PBE+D3(BJ) predicts that InGa3Se4 (indium gallium selenide) (P3m1, no. 156) has an electron effective mass m* of 0.09 mₑ.